* Ga4NPAs2 [I-42m], (100) surface, 10.6 Å film: r2SCAN EA 4.30 eV
* SrHI, Se substituting for I in a sheet, 1 in 8: LDA (remark: doubtful) EA 5.86 eV
* TlI3 [Pnma], (001) facet, slab thickness = 9.6 Å: PBEsol EA 4.41 eV
* PbSnS2, thin (10-10)-oriented layer, approx. thickness: 8 Å, orientation: {211} (parent cubic basis): HSE06 EA 3.83 eV
* La2Hf2O5Se2 [I4/mmm], (101) surface, 8.0 Å film: HISS+SOC EA 1.59 eV
* Mg2Cd3SeTe4 [R3m], (11-20) surface, 6.8 Å film: LDA EA 3.89 eV
* MgHgSe2 [Cm], (010) facet, slab thickness = 8.6 Å: PBEsol EA 4.42 eV
* ZnAlSbTe [R3m], (11-20) facet, slab thickness = 8.7 Å: PBEsol EA 3.89 eV